DFT results

Calculations on orthorhombic Rb$_2$CaCl$_3$F [#71] with r2SCAN+rVV10 shifted to the HSE06 gap yield a refractive index at 589 nm (along a) of 1.57, a refractive index at 589 nm (along b) of 1.60 and a refractive index at 589 nm (along c) of 1.60.
With r2SCAN shifted to the HSE06 gap, we obtain for CdMnPoO6 [P-31c] a refractive index at 589 nm (across c) of 2.62 and a refractive index at 589 nm (along c) of 2.31.
With r2SCAN+rVV10 shifted to the HSE06 gap, we obtain for C10H18N2O7 [Pc] a refractive index at 589 nm (at 32° from c) of 1.59, a refractive index at 589 nm (at 16° from a) of 1.65 and a refractive index at 589 nm (along b) of 1.65.
Calculations on Na2PbAt4 [Cmmm] with r2SCAN+rVV10 shifted to the HSE06 gap yield a refractive index at 589 nm (along a) of 2.50, a refractive index at 589 nm (along b) of 2.49 and a refractive index at 589 nm (along c) of 2.51.
Calculations on Ba2UNpO6 [P-1] with r2SCAN+U shifted to the HSE06 gap yield a refractive index at 589 nm (at 20° from c) of 2.17, a refractive index at 589 nm (at 16° from a) of 2.21 and a refractive index at 589 nm (at 22° from b) of 2.23.
Calculations on orthorhombic Bi$_2$SiO$_5$ (bismuth metasilicate) [#62] with r2SCAN shifted to the HSE06 gap + spin-orbit coupling yield a refractive index at 589 nm (along a) of 2.22, a refractive index at 589 nm (along b) of 2.32 and a refractive index at 589 nm (along c) of 2.18.
With r2SCAN shifted to the HSE06 gap, we obtain for tetragonal Ba$_3$Tc$_2$O$_7$ [#139] a refractive index at 589 nm (across c) of 2.59 and a refractive index at 589 nm (along c) of 2.46.
Calculations on triclinic PbWO$_3$(SeO$_3$) [#2] with r2SCAN shifted to the HSE06 gap yield a refractive index at 589 nm (at 31° from c) of 2.16, a refractive index at 589 nm (at 41° from a) of 2.20 and a refractive index at 589 nm (at 6° from b) of 2.24.
With r2SCAN shifted to the HSE06 gap, we obtain for triclinic Li$_2$Ag(CO$_3$)$_2$ [#2] a refractive index at 589 nm (at 55° from c) of 1.62, a refractive index at 589 nm (at 47° from c) of 2.13 and a refractive index at 589 nm (at 31° from a) of 2.49.
Calculations on monoclinic Li$_3$IrO$_4$ [#12] with r2SCAN shifted to the HSE06 gap yield a refractive index at 589 nm (at 22° from a) of 2.24, a refractive index at 589 nm (along b) of 2.63 and a refractive index at 589 nm (at 35° from c) of 3.10.
With r2SCAN shifted to the HSE06 gap, we obtain for CsInMo2O8 [P-3m1] a refractive index at 589 nm (across c) of 1.80 and a refractive index at 589 nm (along c) of 1.83.
With r2SCAN+rVV10 shifted to the HSE06 gap, we obtain for orthorhombic C$_6$H$_5$CuOS [#19] a refractive index at 589 nm (along a) of 1.98, a refractive index at 589 nm (along b) of 2.06 and a refractive index at 589 nm (along c) of 2.22.
Calculations on monoclinic LiCuO$_2$ [#12] with r2SCAN shifted to the HSE06 gap yield a refractive index at 589 nm (at 7° from a) of 1.78, a refractive index at 589 nm (nearly perpendicular to the ab plane) of 2.71 and a refractive index at 589 nm (along b) of 2.94.
With r2SCAN shifted to the HSE06 gap, we obtain for Bi2 Co2 Hf1 Ti1 [Pm] a refractive index at 589 nm (at 3° from a) of 7.12, a refractive index at 589 nm (along b) of 7.17 and a refractive index at 589 nm (nearly perpendicular to the ab plane) of 7.36.
Calculations on Li4SmEr3Se8 [R-3m] with r2SCAN shifted to the HSE06 gap yield a refractive index at 589 nm (across c) of 2.70 and a refractive index at 589 nm (along c) of 2.55.
Calculations on tetragonal NaHF$_2$ (sodium acid fluoride) [#140] with r2SCAN shifted to the HSE06 gap yield a refractive index at 589 nm (across c) of 1.36 and a refractive index at 589 nm (along c) of 1.33. In the lab, NaHF2 (R-3m) shows a refractive index of 1.331 (at 589 nm, greatest principal value) and a refractive index of 1.33 (single crystal, at 589 nm, along c).
With r2SCAN shifted to the HSE06 gap, we obtain for hexagonal AgScO$_2$ [#194] a refractive index at 589 nm (across c) of 2.31 and a refractive index at 589 nm (along c) of 2.20.
Calculations on monoclinic CoPSe (cobalt phosphoselenide) [#14] with r2SCAN shifted to the HSE06 gap yield a refractive index at 589 nm (at 39° from c) of 4.94, a refractive index at 589 nm (along b) of 4.95 and a refractive index at 589 nm (at 24° from a) of 5.43.
Calculations on triclinic C$_{20}$H$_{14}$F$_4$I$_2$N$_4$O$_2$ [#2] with r2SCAN+rVV10 shifted to the HSE06 gap yield a refractive index at 589 nm (at 37° from c) of 1.69, a refractive index at 589 nm (at 26° from b) of 1.77 and a refractive index at 589 nm (at 53° from a) of 2.03.
With r2SCAN+rVV10 shifted to the HSE06 gap, we obtain for orthorhombic ScSAt [#59] a refractive index at 589 nm (along a) of 2.95, a refractive index at 589 nm (along b) of 2.66 and a refractive index at 589 nm (along c) of 2.67.
Calculations on monoclinic C$_{13}$H$_{12}$BrF$_3$O$_2$ [#4] with r2SCAN+rVV10 shifted to the HSE06 gap yield a refractive index at 589 nm (along b) of 1.59, a refractive index at 589 nm (nearly perpendicular to the bc plane) of 1.71 and a refractive index at 589 nm (at 9° from c) of 1.99.
With r2SCAN shifted to the HSE06 gap, we obtain for orthorhombic BaNd$_2$O$_4$ [#62] a refractive index at 589 nm (along a) of 2.01, a refractive index at 589 nm (along b) of 2.05 and a refractive index at 589 nm (along c) of 2.03.
With r2SCAN+rVV10 shifted to the HSE06 gap, we obtain for C12H12CdCl2N2 [C2/c] a refractive index at 589 nm (at 22° from c) of 1.63, a refractive index at 589 nm (along b) of 1.89 and a refractive index at 589 nm (at 38° from a) of 2.15.
With r2SCAN+rVV10 shifted to the HSE06 gap, we obtain for monoclinic CaSnCl$_6$ [#12] a refractive index at 589 nm (along b) of 1.82, a refractive index at 589 nm (at 31° from c) of 1.83 and a refractive index at 589 nm (at 47° from a) of 1.83.
Calculations on triclinic C$_{22}$H$_{24}$N$_4$O$_{10}$ [#2] with r2SCAN+rVV10 shifted to the HSE06 gap yield a refractive index at 589 nm (at 18° from b) of 1.50, a refractive index at 589 nm (at 21° from c) of 1.83 and a refractive index at 589 nm (at 33° from a) of 2.09.
Calculations on CrTiF6 [C2/m] with r2SCAN+U shifted to the HSE06 gap yield a refractive index at 589 nm (along c) of 1.63, a refractive index at 589 nm (along b) of 1.65 and a refractive index at 589 nm (perpendicular to the bc plane) of 1.74.
With r2SCAN shifted to the HSE06 gap, we obtain for orthorhombic SrAg$_2$SiS$_4$ [#23] a refractive index at 589 nm (along a) of 2.58, a refractive index at 589 nm (along b) of 2.54 and a refractive index at 589 nm (along c) of 2.40.
With r2SCAN shifted to the HSE06 gap, we obtain for tetragonal Hf$_2$NiRuSb$_2$ [#122] a refractive index at 589 nm (across c) of 4.90 and a refractive index at 589 nm (along c) of 5.23.
With r2SCAN+rVV10 shifted to the HSE06 gap, we obtain for C16H24Cl2N2O4 [P-1] a refractive index at 589 nm (at 40° from c) of 1.60, a refractive index at 589 nm (at 49° from a) of 1.79 and a refractive index at 589 nm (at 33° from b) of 2.09.
Calculations on rhombohedral PbZn(SeO$_4$)$_2$ [#148] with r2SCAN shifted to the HSE06 gap yield a refractive index at 589 nm (across c) of 1.99 and a refractive index at 589 nm (along c) of 1.93.
With r2SCAN shifted to the HSE06 gap, we obtain for chalcopyrite CuBS$_2$ a refractive index at 589 nm (across c) of 2.83 and a refractive index at 589 nm (along c) of 2.80.
Calculations on monoclinic Ca$_3$USc$_2$P$_6$ [#12] with r2SCAN shifted to the HSE06 gap yield a refractive index at 589 nm (along b) of 4.15, a refractive index at 589 nm (nearly perpendicular to the ab plane) of 4.20 and a refractive index at 589 nm (at 9° from a) of 4.61.